DFT results

- orthorhombic Ca2O6SnZr [Pmm2, no. 25], at the lattice parameters of Pb2ZrSnO6: PBEsol (remark: doubtful) mh* (harmonic average over directions) 1.602 mₑ
- MgK2SiTeSe3 [Cm], on the lattice of MgTl2SiTeSe3: AK13 (remark: doubtful) mh* (harmonic average over directions) 1.071 mₑ
- Sr2GeO2Te2 [C2/m], at 3 GPa: MGGAC mh* (harmonic average over directions) 0.406 mₑ
- γ-TeO2 [P212121]: TM mh* (harmonic average over directions) 3.663 mₑ
- orthorhombic CsI4MgRb [Cmcm, no. 63]: r2SCAN (remark: doubtful) mh* (harmonic average over directions) 1.165 mₑ
- tetragonal GeSc2Te4 [I-4m2, no. 119]: r2SCAN (remark: doubtful) mh* (harmonic average over directions) 0.422 mₑ
- monoclinic Cl5HSi2 [P21/c, no. 14], at a pressure of 1.5 GPa: rVV10 mh* (harmonic average over directions) 2.243 mₑ
- trigonal Cd5SSe5Zn [P3m1, no. 156], (0001) in-plane biaxial strain of -2%: GLLB-SC mh* (harmonic average over directions) 0.304 mₑ
- ScGa2N3 [Amm2]: r2SCAN mh* (harmonic average over directions) 0.316 mₑ
- cubic Ne [Fm-3m, no. 225]: rVV10 (remark: doubtful: two programs disagree under rVV10) mh* (harmonic average over directions) 5.580 mₑ
- tetragonal ordered LiIn0.5Ga0.5Se2 [I-42m, no. 121]: r2SCAN mh* (harmonic average over directions) 0.470 mₑ, Hill-averaged shear modulus GH 12.15 GPa, polycrystalline Young's modulus (Hill) 29.48 GPa, Voigt-Reuss-Hill Poisson ratio ν_VRH 0.213, polycrystalline P-wave velocity 2.777 km/s
- orthorhombic AsB4P3 [Amm2, no. 38]: GFN1-xTB (tight binding) mh* (harmonic average over directions) 0.226 mₑ, Hill-averaged shear modulus GH 133.4 GPa, polycrystalline Young's modulus (Hill) 313.2 GPa, Voigt-Reuss-Hill Poisson ratio ν_VRH 0.173, Vickers hardness (empirical model) 20.15 GPa
- tetragonal HfO4Si [I41/amd, no. 141]: AM05 mh* (harmonic average over directions) 2.243 mₑ
- cubic F3HLi4 [Pm-3m, no. 221], ε_[111] = +0.75%, uniaxial: HSE06 (remark: doubtful: the differences between the cells may be largely numerical noise or rounding) mh* (harmonic average over directions) 2.098 mₑ
- AgBC4PN3 [R3m], -2.4% uniaxial strain along [11-20]: r2SCAN+D3(BJ) (remark: doubtful) mh* (harmonic average over directions) 2.185 mₑ
- tetragonal ordered Ga0.2Al0.8As [I-4m2, no. 119], ε_[110] = -1%, uniaxial: r2SCAN+rVV10 mh* (harmonic average over directions) 0.269 mₑ
- C14H4S12 [P-1], +2% uniaxial strain along [010]: r2SCAN+D3(BJ) mh* (harmonic average over directions) 1.702 mₑ, total energy per atom referenced to zero strain 0.374 meV atom⁻¹, uniaxial stress (tension positive) 0.344 GPa
- hexagonal ordered In0.25Al0.75S [P63mc, no. 186]: PBEsol+D3(BJ) mh* (harmonic average over directions) 0.515 mₑ
- monoclinic C34H24Te2 [C2/c, no. 15]: SCAN+rVV10 mh* (harmonic average over directions) 1.105 mₑ
- monoclinic AsCoO4 [C2/m, no. 12]: r2SCAN+rVV10 (remark: doubtful) mh* (harmonic average over directions) 3.754 mₑ
- rhombohedral Cd4Mg3Se7 [R3m, no. 160]: r2SCAN+SOC mh* (harmonic average over directions) 0.363 mₑ
- cubic Ge2HfO6Sr [F-43m, no. 216], at the lattice parameters of SrHfPb2O6: TASK (remark: doubtful) mh* (harmonic average over directions) 1.496 mₑ
- ScIn2YN4 [Pmm2]: optB88-vdW mh* (harmonic average over directions) 1.323 mₑ
- CaTl2I4 [C2/m]: r2SCAN mh* (harmonic average over directions) 2.332 mₑ, Hill-averaged shear modulus GH 6.83 GPa, polycrystalline Young's modulus (Hill) 16.99 GPa, Voigt-Reuss-Hill Poisson ratio ν_VRH 0.244, polycrystalline P-wave velocity 1.940 km/s
- monoclinic C4O6 [P21/c, no. 14]: rVV10 (remark: doubtful) mh* (harmonic average over directions) 5.076 mₑ
- SnSi4C5 [P3m1]: r2SCAN mh* (harmonic average over directions) 0.595 mₑ, Hill-averaged shear modulus GH 163.2 GPa, polycrystalline Young's modulus (Hill) 385.9 GPa, C11 444.5 GPa, C12 94.96 GPa
- rhombohedral F6InRh [R-3, no. 148]: PBEsol (remark: doubtful) mh* (harmonic average over directions) 5.756 mₑ
- monoclinic Ba2O5Y2 [C2/m, no. 12]: vdW-DF2 mh* (harmonic average over directions) 1.415 mₑ
- rhombohedral ordered CdAl0.5In1.5S4 [R-3m, no. 166]: r2SCAN+rVV10 mh* (harmonic average over directions) 1.224 mₑ
- rhombohedral ordered Ge1.5Si1.5N4 [R3, no. 146], ε_[0001] = -3%, uniaxial: LDA mh* (harmonic average over directions) 1.241 mₑ
- trigonal ordered Ga0.5Al0.5P0.625As0.375 [P3m1, no. 156]: optPBE-vdW mh* (harmonic average over directions) 0.261 mₑ
- trigonal Cu2O4ScY [P-3m1, no. 164], (0001) in-plane biaxial strain of -3.6%: mBJ (remark: doubtful) mh* (harmonic average over directions) 2.838 mₑ